reaction Ru(EtCp)(dmpd)* → Ru(cyclo[C(CHCH3)CHCHCHCH])(dmpd)* + H* on Ru(0001) precovered with 0.6 dmpd per nm², 1.59 nm² cell, dmpd: 2,4-dimethylpentadienyl by harmonic transition-state theory on r2SCAN+rVV10//rev-vdW-DF2 (remark: the same calculation in rev-vdW-DF2 missed its lab check on clean surfaces' barriers; any barrier to entering the layer is left out; may be too fast, as any rise to the separated fragments isn't counted) → log10(reaction probability per collision from the gas) at 300 °C, site blocking by the layer ignored 0.0
otherwise H-covered Si(001) with a (2×1) reconstruction, reaction PH2C(CH3)3(g) → PHC(CH3)3* + H* (dissociative adsorption) at neighbouring atoms of two dimers in one row (bare Si and bare Si), 2.36 nm² supercell by RPBE//r2SCAN+rVV10 (remark: r2SCAN+rVV10 missed its lab check on barriers) → ΔE‡ (from the adsorbed state) 0.07 eV, transition-state energy relative to the separated reactants -0.66 eV, reverse activation energy 1.14 eV
hydrogen-covered Si(001) with a (2×1) reconstruction, reaction SiH3CH3(g) + H* → SiH2CH3* + H2(g) (exchange with a surface group; the two bonds swap partners) at a surface Ge atom next to Si, cell area 2.36 nm² by r2SCAN+rVV10 (remark: not checked against measurements; a state may be no true minimum) → E(adsorbed products before desorption) − E(separated reactants) -0.35 eV, E_des of the gas-phase product 0.02 eV
gas-phase dissociative electron attachment e⁻ + AlMe2(CF3) → AlMe(CF3) + CH3⁻ by r2SCAN-D4//ωB97X-D3(BJ) (remark: not checked against measurements) → E_th (thermochemical, 0 K) 3.42 eV